Compound & System & Functional & Remark & Result \\
\hline
GeH$_{3}$Cl + BH$_{3}$ → GeH$_{4}$ + BH$_{2}$Cl (gas-phase ligand exchange) & - & transition-state theory with Eckart tunneling on ωB97M-V//ωB97X-D3(BJ) & not checked against measurements & decadic logarithm of the fraction of reactive collisions in the infinite-pressure limit at 100 °C -9.8; decadic logarithm of the fraction of reactive collisions in the infinite-pressure limit at 200 °C -8.5; decadic logarithm of the fraction of reactive collisions in the infinite-pressure limit at 300 °C -7.6; decadic logarithm of the fraction of reactive collisions in the infinite-pressure limit at 400 °C -7.0 \\
Se-substituted N dangling bond (three Ga back-bonds) near the Si$_{3}$N$_{4}$/polar Al$_{0.25}$Ga$_{0.75}$N interface & 1.0 Å into the Al0.25Ga0.75N from interface 2, the N face, (000-1), of Al0.25Ga0.75N against Si3N4 & DFT-HSE06 & one site in one model & M$_{tot}$ (spin) for charge state 0 0.00 μB; nearest-neighbor distance of the Se atom, to Ga, charge state 0 2.299 angstrom; IAO charge of the Se atom, charge state 0 -0.02 e \\
gas-phase reaction Ru(CO)4(PF3) → Ru(CO)4 + PF3 & - & a collision-limit estimate on ωB97M-V//PBE0-D3(BJ) & not checked against measurements & log10(k∞,max/s⁻¹) at 200 °C 3.2; log10(k∞,max/s⁻¹) at 300 °C 6.0; log10(k∞,max/s⁻¹) at 400 °C 7.9 \\
free-standing (001) slab of tetragonal (P42/nmc) HfO$_{2}$ with 2 cation layers & indexed on a 3.6 × 3.6 × 5.2 Å cell, with 2 H2O taken up on each face per 25 Å² cell & one-shot HSE06 on r2SCAN+rVV10 orbitals and geometries & not checked against measurements; it may have no barrier to the lower form; sensitive to the arrangement of H; only metastable; the k-mesh can miss a band edge & electron affinity E$_{ea}$ of the termination with the higher vacuum energy, using the bulk conduction band edge 0.25 eV; bulk-based EA of the surface with the lower E$_{vac}$ -0.24 eV \\
hydroxylated monoclinic ZrO$_{2}$(-111) surface (4.5 bridging OH/nm²) & O atom (bonded to C and Si, and to Zr of the surface; accepting an H bond from O) of intact adsorbed SiMe3(OEt), coverage 0.75 per nm² & r2SCAN ΔSCF on r2SCAN+rVV10 geometries & not checked against measurements; a bond of the surface opens & core-level O 1s binding-energy shift (relative to O bonded to C and Si in gaseous SiMe3(OEt)) 0.34 eV; initial-state part of the O 1s shift (relative to O bonded to C and Si in gaseous SiMe3(OEt)) 1.79 eV; final-state (screening) part of the O 1s shift (relative to O bonded to C and Si in gaseous SiMe3(OEt)) -1.45 eV \\
α-cristobalite SiO2(101) with 4.9 single silanols per nm² & band of the Si-O stretch of OH bonded to Si (mixed with the bend of OH bonded to Si; motion of the slab's own bonds; 6 modes per cell) at the reacting site before the step O-H* + HfCp2Me2 → O-Hf(C5H5)2Me* + CH4, 1.6 nm² cell & r2SCAN+rVV10 & such values missed their lab check in r2SCAN+rVV10 & min. harmonic freq. in the band 890 cm-1; harmonic frequency ω of the band's highest-frequency mode 957 cm-1; harmonic vibrational frequency for an electric field normal to the surface 924 cm-1; infrared absorption wavenumber (harmonic approx., in-plane field) 911 cm-1 \\
gas-phase ion-pair formation e⁻ + BBr3(NHMe2) → BBr3⁻ + HNMe2⁺ + e⁻ & - & CCSD(T)//ωB97X-D3(BJ) & not checked against measurements & thermodynamic energy threshold E$_{thr}$ at 0 K 8.92 eV \\
non-crystalline In-Zn oxide of metal composition In:Zn = 1:1 & In atom (bonded to 5 O at 2.05 to 2.31 Å), defect-free, quenched sample 5 & DFT-r2SCAN & such values missed their lab check, which had only other elements; a learned potential made the glass & ¹¹⁵In C_Q 105 MHz; asymmetry η$_{Q}$ of the quadrupole coupling tensor 0.81 \\
amorphous In-Ga-Zn-O (In:Ga:Zn = 5:1:6) & In atom (with a share of the trapped electrons; neighbours O at 2.10, 2.10 and 2.19 Å; nearest metal In at 3.02 Å; 1.81 Å from the defect) at an O vacancy (charge 0; the missing O was bonded to 2 In and 2 Zn; nearest metals In at 1.8 Å, In at 1.9 Å, Zn at 2.0 Å, Zn at 2.6 Å and Ga at 3.7 Å) & LAK ΔSCF on r2SCAN geometries & not checked against measurements; a learned potential made the glass & indium 3d core-level binding energy minus its mean value in the film without defects -0.79 eV \\
a-InGaZnO$_{4}$ obtained at a quenching rate of 270 K ps⁻¹ & O atom (neighbours Ga at 1.86 Å (which has 4 O), In at 2.25 Å (6 O), In at 2.32 Å (6 O)), defect-free, quenched sample 5, rearranged to a lower form, 1 eV broadening, energy scale calibrated to ZnO's measured peak & r2SCAN with a full core hole & not checked against measurements; a learned potential made the glass & peak absorption cross section at the oxygen K edge (1st peak out of 3) 1.33 Mb; O K-edge XAS intensity at the top of peak 2 of 3 (as a cross section) 0.77 Mb; O K-edge XANES peak cross-section (peak 3 of 3) 0.64 Mb \\
AlF$_{3}$* on Al-terminated Ni$_{2}$Al$_{3}$(10-11) & - & r2SCAN+rVV10//rev-vdW-DF2 & the same calculation in rev-vdW-DF2 missed its lab check & adsorption energy ΔE$_{ads}$ (exothermic negative) -2.83 eV; ΔE$_{f}$ (vs. Al(s), HF(g), H$_{2}$(g)) -6.62 eV \\
Zr in place of one Si atom in the top plane of the Ni/Si-terminated NiSi(111) surface & axes b < a < c & r2SCAN+rVV10 on rescaled rev-vdW-DF2 geometries & the same calculation in rev-vdW-DF2 missed its lab check on pure metals & ΔE$_{sub}$ (Zr from Zr(s), Si to Si(s)) -0.35 eV; segregation energy relative to the equivalent site 4.9 Å below the surface (negative if this site is favored) -1.02 eV \\
gaseous IrH(CH3)Cl(CO)2 & - & ωB97X-D3(BJ) & - & electric dipole moment 3.36 D \\
thermal ALD of Pt on Pt(111) from Pt(MeCp)(CH3)3, then O3, then H2 & doses: 10 Pa for 2 s then 100 Pa for 10 s then 100 Pa for 10 s, with 5 s purges & a mean-field microkinetic model on RPBE//rev-vdW-DF2 (worse than guessing on published processes) & this model missed its lab check; the model has no sink for the precursor's carbon, so any that stays limits growth; etching; that may be false, as this functional puts deposition too far uphill; the outcome rests on a by-product's vapour pressure, which is very unsure; etching may be this functional's error & net growth per cycle (GPC) of Pt at 100 °C -1.1 atoms/nm²; net growth per cycle (GPC) of Pt at 200 °C -21000 atoms/nm²; net growth per cycle (GPC) of Pt at 300 °C -4.6e+06 atoms/nm² \\
the gas-phase ion-pair formation e⁻ + BCl3(py) → BCl3⁻ + pyridine⁺ + e⁻ & py: pyridine & CCSD(T)//ωB97X-D3(BJ) & not checked against measurements & thermodynamic energy threshold E$_{thr}$ at 0 K 9.86 eV \\
α-Al$_{2}$O$_{3}$ & bismuth incorporated on the aluminum sublattice, charge +1, spin 1/2, about C3 symmetry, nucleus: O with 4 Al at 1.83 to 2.00 Å, 4.2 Å from the atom with the most spin, mean of 3 alike & DFT-HSE06 & - & ¹⁷O principal hyperfine coupling constant (smallest in magnitude) -3.54 MHz; intermediate-magnitude principal value of the ¹⁷O hyperfine tensor -3.61 MHz; largest-magnitude principal value of the ¹⁷O hyperfine tensor -9.52 MHz; core-polarisation term of the isotropic ¹⁷O HFCC 1.47 MHz \\